First-principles data

Cd2ZnTe3 (P1) by DSH -> calculated largest gap near EF 1.725 eV, calculated highest occupied to lowest unoccupied eigenvalue gap 1.725 eV
Mg5ZnO6 (P-3m1), neutral O vacancy (site 3 of 3), 48-atom cell by hybrid DFT (HSE06) -> calculated largest gap near EF 3.123 eV, calculated highest occupied to lowest unoccupied eigenvalue gap 3.123 eV
rock-salt GaN (Fm-3m) by evGW@r2SCAN -> calculated largest gap near EF 1.886 eV, calculated highest occupied to lowest unoccupied eigenvalue gap 1.886 eV; vs experiment: GaN (2H, P63mc): band gap = 3.4 eV
AuAgS4 (P2/c) by optB86b-vdW -> calculated largest gap near EF 0.364 eV, calculated highest occupied to lowest unoccupied eigenvalue gap 0.364 eV
rhombohedral Na₂AgSbBr₆ (R3, rhombohedral), neutral antisite Ag on the Na sublattice (site 2 of 2), supercell size: 40 atoms by hybrid DFT (HSE06) -> calculated largest gap near EF 2.744 eV, calculated highest occupied to lowest unoccupied eigenvalue gap 2.744 eV
monoclinic K₂H₂FeOF₅ (C2/c, monoclinic), substitutional Ca on the K site, substitution level 1/8 by r2SCAN+rVV10 -> calculated largest gap near EF 2.337 eV, calculated highest occupied to lowest unoccupied eigenvalue gap 0.000 eV
hexagonal InGaO₃ by r2SCAN0 -> calculated largest gap near EF 4.375 eV, calculated highest occupied to lowest unoccupied eigenvalue gap 4.375 eV; vs experiment: InGaO3 (β-Ga2O3 type, C2/m): band gap = 3.3 eV (approximate)
15R-zinc sulfide (R3m, rhombohedral), substitutional Nb on the Zn site (site 4 of 5), 6.67% Nb doping by hybrid DFT (HSE06) -> calculated largest gap near EF 1.188 eV, calculated highest occupied to lowest unoccupied eigenvalue gap 0.650 eV, net μ_spin per cell 3 μB, largest atomic spin magnetic moment 1.894 μB; vs experiment: undoped ZnS (zincblende, F-43m): band gap = 3.7 eV (300 K)